* amorphous Ta2O5 with 4.7 OH per 100 Å² of surface, reaction [C4H9O3P]H* + Hf(NMe2)4 → [C4H9O3P]Hf(NMe2)3* + HNMe2 (Hf(NMe2)4 = tetrakis(dimethylamido)hafnium) at a full inhibitor layer of butylphosphonic acid (bound by BuPO3H2 + OH* → PC4H10O3* + H2O; 4.7 per nm²), less one molecule per cell,, 1.27 nm² periodic slab model: r2SCAN+rVV10 (remark: one patch of a glass that a learned potential made; the reference layer relaxed to a lower form; the slab has a lower form) Bader atomic charge of the O atom taking part in the reaction, at the transition state -1.49 e, Bader atomic charge of the H atom taking part in the reaction, at the transition state 0.60 e, Bader atomic charge of the Hf atom taking part in the reaction, at the transition state 2.40 e, Bader atomic charge of the N atom taking part in the reaction, at the transition state -1.26 e
* amorphous Al2O3 with 7.2 OH per 100 Å² of surface, reaction O-H* + MoO2Cl2 → O-MoO2Cl* + HCl at a full inhibitor layer of hexamethyldisilazane (bound by SiMe3(NHSiMe3) + H* → SiC3H9* + SiC3H11N; 2.7 per nm²), less one molecule per cell,, 1.11 nm² periodic slab model: r2SCAN+rVV10 (remark: one patch of a glass that a learned potential made; the slab has a lower form) Bader atomic charge of the O atom taking part in the reaction, at the transition state -1.33 e, Bader atomic charge of the H atom taking part in the reaction, at the transition state 0.49 e, Bader atomic charge of the Mo atom taking part in the reaction, at the transition state 2.56 e, Bader atomic charge of the Cl atom taking part in the reaction, at the transition state -0.53 e
* bare Ru(0001), reaction [C2F3O2]* + Ru(tmm)(CO)3 → [C2F3O2]Ru(tmm)(CO)2* + CO (Ru(tmm)(CO)3 = tricarbonyl(trimethylenemethane)ruthenium) at a full inhibitor layer of CF3COOH (bound by CF3COOH → C2O2F3* + ½ H2; 6.3 per nm²), 1.57 nm² cell: r2SCAN+rVV10 (remark: a spectator ligand has slipped on or left its metal) Bader atomic charge of the O atom taking part in the reaction, at the transition state -1.19 e, Bader atomic charge of the Ru atom taking part in the reaction, at the transition state 0.96 e, Bader atomic charge of the C atom taking part in the reaction, at the transition state 1.19 e
* amorphous SiO2 with a methylated surface, used as a model of SiOCH, having 2.8 Si-CH3 and 1.4 OH per square nanometer, reaction O-H* + AlCl3 → O-AlCl2* + HCl, 1.45 nm² periodic slab model: r2SCAN+rVV10 (remark: one patch of a glass that a learned potential made; the slab may have a lower form) Bader atomic charge of the O atom taking part in the reaction, at the transition state -1.64 e, Bader atomic charge of the H atom taking part in the reaction, at the transition state 0.45 e, Bader atomic charge of the Al atom taking part in the reaction, at the transition state 2.50 e, Bader atomic charge of the Cl atom taking part in the reaction, at the transition state -0.49 e
* amorphous HfO2 with 6.7 OH per 100 Å² of surface, reaction [C2H3O2]* + Ru(tmm)(CO)3 → [C2H3O2]Ru(tmm)(CO)2* + CO (Ru(tmm)(CO)3 = tricarbonyl(trimethylenemethane)ruthenium) at a full inhibitor layer of acetic acid (bound by AcOH + OH* → C2H3O2* + H2O; 6.7 per nm²), 1.19 nm² periodic slab model: r2SCAN+rVV10 (remark: an unconfirmed saddle; one patch of a glass that a learned potential made) Bader atomic charge of the O atom taking part in the reaction, at the transition state -1.24 e, Bader atomic charge of the Ru atom taking part in the reaction, at the transition state 0.92 e, Bader atomic charge of the C atom taking part in the reaction, at the transition state 1.13 e
* Cu native-oxide surrogate, Cu2O(100) with 5.6 bridging OH per square nanometer, reaction O-H* + WF6 → O-WF5* + HF, 1.43 nm² periodic slab model: r2SCAN+rVV10 Bader atomic charge of the O atom taking part in the reaction, at the transition state -1.18 e, Bader atomic charge of the H atom taking part in the reaction, at the transition state 0.67 e, Bader atomic charge of the W atom taking part in the reaction, at the transition state 3.30 e, Bader atomic charge of the F atom taking part in the reaction, at the transition state -0.69 e
* clean (110) facet of Mo, reaction MoO2Br2 → MoOBr2* + O*, 1.12 nm² periodic slab model: r2SCAN+rVV10 (remark: a structure isn't fully relaxed; an unconfirmed saddle) Bader atomic charge of the O atom taking part in the reaction, at the transition state -1.16 e
* amorphous InGaZnO4 with 6.9 OH per nm², reaction O-H* + O-AlEt2* → (O)2AlEt* + C2H6 (later ligand exchange; following O-H* + AlEt3 → O-AlEt2* + C2H6; the grafted Al is bonded to one O and one OH of the surface), 1.16 nm² cell: r2SCAN+rVV10 (remark: one patch of a glass that a learned potential made; other bonds change too; the saddle covers only part of the step) Bader atomic charge Q(O) of the reacting atom in the transition-state structure -1.24 e, Bader atomic charge Q(H) of the reacting atom in the transition-state structure 0.41 e, Bader atomic charge Q(Al) of the reacting atom in the transition-state structure 2.48 e, Bader atomic charge Q(C) of the reacting atom in the transition-state structure -0.59 e
* hydroxylated ZrO2(-111) in the monoclinic phase, with 4.5 bridging OH/nm², reaction O-H* + MoO2Cl2 → O-MoO2Cl* + HCl at a full inhibitor layer of bis(dimethylamino)dimethylsilane (bound by SiMe2(NMe2)2 + H* → SiC4H12N* + C2H7N; 2.3 per nm²), 1.33 nm² periodic slab model: r2SCAN+rVV10 (remark: an unconfirmed saddle; the reference layer relaxed to a lower form) Bader atomic charge of the O atom taking part in the reaction, at the transition state -1.26 e, Bader atomic charge of the H atom taking part in the reaction, at the transition state 0.60 e, Bader atomic charge of the Mo atom taking part in the reaction, at the transition state 2.54 e, Bader atomic charge of the Cl atom taking part in the reaction, at the transition state -0.70 e
* pristine TiN(100), reaction [C4H9O3P]H* + RuCp2 → [C4H9O3P]Ru(C5H5)* + CpH (RuCp2 = bis(cyclopentadienyl)ruthenium) at a full inhibitor layer of butylphosphonic acid (bound by BuPO3H2 → PC4H10O3* + ½ H2; 5.6 per nm²), less one molecule per cell,, 1.78 nm² periodic slab model: r2SCAN+rVV10 Bader atomic charge of the O atom taking part in the reaction, at the transition state -1.48 e, Bader atomic charge of the H atom taking part in the reaction, at the transition state 0.40 e, Bader atomic charge of the Ru atom taking part in the reaction, at the transition state 0.70 e, Bader atomic charge of the C atom taking part in the reaction, at the transition state -0.24 e
* clean GaN(0001)-(2×2) with Ga adatoms, reaction H2O(g) → OH* + H* (dissociative adsorption; OH goes to the Ga rest atom and H to the Ga adatom) at an adatom and the nearest rest atom (bare Ga and bare Ga), 1.05 nm² simulation cell: r2SCAN+rVV10 Bader atomic charge Q(O) of the reacting atom in the transition-state structure -1.18 e, Bader atomic charge Q(H) of the reacting atom in the transition-state structure 0.02 e
* amorphous TiO2 with 4.1 OH per 100 Å² of surface, reaction [C2H5O]* + Ru(tmm)(CO)3 → [C2H5O]Ru(tmm)(CO)2* + CO (Ru(tmm)(CO)3 = tricarbonyl(trimethylenemethane)ruthenium) at a full inhibitor layer of ethanol (bound by EtOH + OH* → C2H5O* + H2O; 4.1 per nm²), 1.46 nm² periodic slab model: r2SCAN+rVV10 (remark: an unconfirmed saddle; one patch of a glass that a learned potential made) Bader atomic charge of the O atom taking part in the reaction, at the transition state -1.14 e, Bader atomic charge of the Ru atom taking part in the reaction, at the transition state 0.90 e, Bader atomic charge of the C atom taking part in the reaction, at the transition state 1.15 e
* a-WO3 with 4.1 OH/nm² (W native oxide model), reaction O-H* + Hf(MeCp)2Me2 → O-Hf(MeCp)2Me* + CH4 (Hf(MeCp)2Me2 = dimethylbis(methylcyclopentadienyl)hafnium), 1.46 nm² periodic slab model: r2SCAN+rVV10 (remark: one patch of a glass that a learned potential made) Bader atomic charge of the O atom taking part in the reaction, at the transition state -1.06 e, Bader atomic charge of the H atom taking part in the reaction, at the transition state 0.55 e, Bader atomic charge of the Hf atom taking part in the reaction, at the transition state 2.17 e, Bader atomic charge of the C atom taking part in the reaction, at the transition state -0.52 e